Simulation summary

SevenNet-0 (machine-learned potential) run on Pb4SO7 in R3 finished: highest Γ-point phonon frequency of the simulation cell = 509.8 1/cm
HSE06+BSE run on Pt3TeS4Se in R3, sheet, 1 layer finished: EB of the lowest-lying direct exciton = 0.618 eV, optical gap (lowest bright exciton) = 1.663 eV